{"formula": "Ge3Si7", "sg": "Imm2", "case": "+1% uniaxial strain along [010]", "xc": "r2SCAN", "lowest optical phonon frequency at Γ (imaginary shown as negative) [1/cm]": 85.03}
{"formula": "Sr₂AgO₄", "sg": "I4/mmm", "xc": "PBEsol", "E_f [eV per atom]": -1.68}
{"formula": "A15 Cr3Pt", "sg": "Pm-3n", "xc": "optB86b-vdW", "lowest optical phonon frequency at Γ (imaginary shown as negative) [1/cm]": 79.71}
{"formula": "CuIn₂", "sg": "P4/mmm", "xc": "BEEF-vdW", "remark": "without LO-TO splitting", "top zone-centre optical mode [1/cm]": 156}
{"formula": "CuF₃", "sg": "R3̄c", "case": "+2.4% biaxial strain parallel to (101̄0)", "xc": "PBEsol", "remark": "without LO-TO splitting", "top zone-centre optical mode [1/cm]": 553}
{"formula": "PrRuSi", "sg": "P4/nmm", "xc": "LDA+SOC", "electronic DOS in a window of about ±0.2 eV centered on the Fermi energy [states/eV per atom]": 0.757}
{"formula": "ScZnAsO", "sg": "P4/nmm", "xc": "PET-MAD-S 1.6 (machine-learned potential)", "GH [GPa]": 22.01, "E_VRH [GPa]": 60.73, "C11 [GPa]": 184.8, "C12 [GPa]": 48.70, "C13 [GPa]": 44.34, "C33 [GPa]": 125.8}
{"formula": "TaCu₂In", "sg": "Fm3̄m", "case": "+2% biaxial strain parallel to (110)", "xc": "HSE06", "electronic DOS in a window of about ±0.2 eV centered on the Fermi energy [states/eV per atom]": 0.369, "average electron speed at the Fermi level [10⁵ m/s]": 4.497, "ΔE vs. the undeformed cell [meV/atom]": 8.932, "average in-plane stress (σxx + σyy)/2 (tensile > 0) [GPa]": 4.407}
{"formula": "TiPO₄", "sg": "Cmcm", "xc": "PBEsol", "GH [GPa]": 76.36, "E_VRH [GPa]": 189.2, "Poisson's ratio νH in the Hill approximation": 0.239, "longitudinal acoustic velocity (polycrystalline average) [km/s]": 7.736, "S-wave velocity of the polycrystalline material [km/s]": 4.532, "Debye temperature from elastic constants [K]": 680.3}
{"formula": "CdIr₂Ge₂", "sg": "I4/mmm", "xc": "LDA", "V/N [Å3/atom]": 16.9}
{"formula": "Sr₂OIBr", "sg": "Ima2", "case": "-1.5% biaxial strain parallel to (100)", "xc": "vdW-DF-cx", "V/N [Å3/atom]": 28.7}
{"formula": "ordered LiInSe₁.₅Te₀.₅", "sg": "C2", "case": "keeping the Li₂Ga₂Se₃Te lattice", "xc": "r2SCAN", "mean NN distance [angstrom]": 2.484, "mean distance d_avg of the 4 nearest atoms from the In site [angstrom]": 2.599}
{"formula": "TaMoSi2P2", "sg": "P4mm", "xc": "HSE06", "remark": "doubtful: it includes the strain energy of another functional's geometry", "E_f [eV per atom]": -0.54}
{"formula": "ScSbTi₄O₁₁", "sg": "Cm", "xc": "HSE06", "mass per unit volume [g/cm3]": 4.378, "mean NN distance [angstrom]": 1.877, "a-axis lattice constant [angstrom]": 14.88, "lattice constant b [angstrom]": 3.683, "unit cell dimension c [angstrom]": 9.930, "β angle of the conventional unit cell [deg]": 131.9}
{"formula": "Co2FeGa", "sg": "P4/mmm", "case": "on the lattice of Co2FeAl", "xc": "PBEsol", "remark": "without LO-TO splitting", "top zone-centre optical mode [1/cm]": 302}
{"formula": "CoPd₃", "sg": "I4/mmm", "xc": "HSE06", "total magnetic moment per atom [μB/atom]": 0.78, "experimental value": "CoPd3 (phase not stated): saturation moment per atom 0.84 μB"}
{"formula": "AuSnSb", "sg": "Pmn2₁", "case": "keeping the NiSnSb lattice", "xc": "r2SCAN", "electronic DOS in a window of about ±0.2 eV centered on the Fermi energy [states/eV per atom]": 0.395, "ħω_p (directional average) [eV]": 5.713, "product of resistivity and electron mean free path, averaged over directions [10⁻¹⁶ Ω m²]": 13.01}
{"formula": "half-Heusler VCoSn", "xc": "HSE06", "calculated electronic band gap [eV]": 1.35}
{"formula": "Pd₂ZnAl", "sg": "P4/mmm", "xc": "r2SCAN", "E_f [eV per atom]": -0.76}
{"formula": "Ti₂Sn₃C₅", "sg": "R3m", "xc": "r2SCAN", "mass per unit volume [g/cm3]": 5.759, "mean NN distance [angstrom]": 2.093, "a-axis lattice constant [angstrom]": 3.526, "unit cell dimension c [angstrom]": 41.13, "mean distance d_avg of the 4 nearest atoms from the Sn site [angstrom]": 2.176}
{"formula": "BeZnI₃Br", "sg": "P1", "xc": "r²SCAN+D3(BJ)", "E_f [eV per atom]": -0.96}
{"formula": "CaSn₂Bi", "sg": "P4/mmm", "xc": "HSE06", "bulk elastic modulus [GPa]": 46}
{"formula": "Ti₂PtIrCu₂Al₂", "sg": "P4̄m2", "xc": "HSE06", "remark": "doubtful: it includes the strain energy of another functional's geometry", "E_f [eV per atom]": -0.81}
{"formula": "Ta₄Mo₅", "sg": "P3̄m1", "xc": "PBEsol", "remark": "without LO-TO splitting", "top zone-centre optical mode [1/cm]": 239}
{"formula": "MgTe", "sg": "R3̄m", "case": "-2% uniaxial strain parallel to [112̄0]", "xc": "rev-vdW-DF2", "remark": "without LO-TO splitting", "top zone-centre optical mode [1/cm]": 255}
{"formula": "ordered Sn₀.₁₂₅Ge₀.₇₅Si₀.₁₂₅", "sg": "P3m1", "xc": "GFN1-xTB (tight binding)", "V/N [Å3/atom]": 25.0}
{"formula": "cubic Rb₂SiF₆", "xc": "PBEsol", "V/N [Å3/atom]": 16.5}
{"formula": "ordered CsIn₀.₅Ga₀.₅Se₂", "sg": "C2", "xc": "PET-MAD-S 1.6 (machine-learned potential)", "bulk elastic modulus [GPa]": 13}
{"formula": "Mg2RuIn", "sg": "Imm2", "xc": "SCAN", "electronic DOS in a window of about ±0.2 eV centered on the Fermi energy [states/eV per atom]": 0.240, "average electron speed at the Fermi level [10⁵ m/s]": 5.444}
{"formula": "chalcopyrite AgTlSe₂", "case": "-2.25% biaxial strain parallel to (100)", "xc": "BEEF-vdW", "remark": "without LO-TO splitting", "top zone-centre optical mode [1/cm]": 160}
{"formula": "LaCuGe₂", "sg": "R3̄m", "xc": "PBEsol", "electronic DOS in a window of about ±0.2 eV centered on the Fermi energy [states/eV per atom]": 0.292, "average electron speed at the Fermi level [10⁵ m/s]": 4.640, "GH [GPa]": 30.12, "E_VRH [GPa]": 81.34, "C11 [GPa]": 144.1, "C12 [GPa]": 69.55}
{"formula": "half-Heusler MgCuSb", "sg": "F4̄3m", "xc": "PET-OMAD-S (machine-learned potential)", "GH [GPa]": 36.74, "E_VRH [GPa]": 93.47, "C11 [GPa]": 104.9, "C12 [GPa]": 50.00, "C44 [GPa]": 44.66, "highest Γ-point phonon frequency of the simulation cell [1/cm]": 235.0}